Ta4NiCo (I422)
functional: SG4
electronic density of states near the Fermi level (within about 0.2 eV): 0.937 states/eV per atom

Ti3Mo2Rh (P4/mmm)
functional: rev-vdW-DF2
electronic density of states near the Fermi level (within about 0.2 eV): 0.963 states/eV per atom

ZrTaFe2 (P4/mmm), at the lattice parameters of ZrTaRu2
functional: HISS
electronic density of states near the Fermi level (within about 0.2 eV): 0.493 states/eV per atom
spin polarization near the Fermi level: -23.42 %
largest local magnetic moment (spin contribution): 3.011 μ_B

Ba2Sr2Zn (P4/mmm)
functional: HSE06
electronic density of states near the Fermi level (within about 0.2 eV): 1.096 states/eV per atom

SnCd3SSe3 (R3m)
functional: MS0
electronic density of states near the Fermi level (within about 0.2 eV): 0.110 states/eV per atom

Y2PtPd (Fm-3m)
functional: optB88-vdW
electronic density of states near the Fermi level (within about 0.2 eV): 0.584 states/eV per atom
average vF: 6.483 10⁵ m/s

HfTi2Zn (P4/mmm)
functional: rev-vdW-DF2
electronic density of states near the Fermi level (within about 0.2 eV): 1.167 states/eV per atom
average vF: 2.425 10⁵ m/s

Pb4CGe3 (P-4m2)
functional: AM05
electronic density of states near the Fermi level (within about 0.2 eV): 0.255 states/eV per atom

Sc3CPb (Pm-3m), at the lattice parameters of Sc3BPb
functional: WC
electronic density of states near the Fermi level (within about 0.2 eV): 0.559 states/eV per atom

Hf3GeSn2 (P3m1)
functional: LAK
electronic density of states near the Fermi level (within about 0.2 eV): 0.554 states/eV per atom

InCu4Sn (F-43m)
functional: MS1
electronic density of states near the Fermi level (within about 0.2 eV): 0.235 states/eV per atom

zirconium disilicide (P6422), at the lattice parameters of TaSi2
functional: HISS+SOC
electronic density of states near the Fermi level (within about 0.2 eV): 0.289 states/eV per atom

NbIrP (P-62m)
functional: WC
electronic density of states near the Fermi level (within about 0.2 eV): 0.688 states/eV per atom

ε-Cu3Sn (Pmmn)
functional: LDA
electronic density of states near the Fermi level (within about 0.2 eV): 0.266 states/eV per atom

NbAl3 (Pm-3m)
functional: WC
electronic density of states near the Fermi level (within about 0.2 eV): 0.551 states/eV per atom
average vF: 5.306 10⁵ m/s

Zr2TiAg (P42/mmc)
functional: HSE06
electronic density of states near the Fermi level (within about 0.2 eV): 0.750 states/eV per atom

zeta′-Au5Sn
functional: HSE06
electronic density of states near the Fermi level (within about 0.2 eV): 0.215 states/eV per atom

BaGeO (R-3m), at the lattice parameters of BaGeF
functional: GGA-PBEsol
electronic density of states near the Fermi level (within about 0.2 eV): 0.309 states/eV per atom

AlGeSb (R-3m)
functional: SG4
electronic density of states near the Fermi level (within about 0.2 eV): 0.110 states/eV per atom

NiAs-type PtSn (P63/mmc)
functional: OFR2
electronic density of states near the Fermi level (within about 0.2 eV): 0.365 states/eV per atom
average vF: 9.700 10⁵ m/s

Pd3Cu (Pm-3m)
functional: GGA-PBEsol
electronic density of states near the Fermi level (within about 0.2 eV): 0.997 states/eV per atom
Voigt–Reuss–Hill shear modulus: 63.79 GPa
Hill Young's modulus EH: 172.6 GPa
elastic modulus C11: 244.8 GPa
elastic modulus C12: 170.9 GPa
elastic modulus C44: 91.90 GPa

Ag3Sb (Pmmn), +0.75% biaxial strain in the (010) plane
functional: r2SCAN+SOC
electronic density of states near the Fermi level (within about 0.2 eV): 0.185 states/eV per atom
energy difference ΔE with respect to the unstrained lattice: 0.676 meV/atom
direction-averaged in-plane stress σip (positive for tension): 0.767 GPa

InGa3AsSb3 (R3m), -4.5% biaxial strain in the (0001) plane, other dimensions held
functional: HSE06
electronic density of states near the Fermi level (within about 0.2 eV): 0.028 states/eV per atom
energy difference ΔE with respect to the unstrained lattice: 52.77 meV/atom
direction-averaged in-plane stress σip (positive for tension): -7.182 GPa

MgTi3C (Pm-3m)
functional: TM
electronic density of states near the Fermi level (within about 0.2 eV): 0.578 states/eV per atom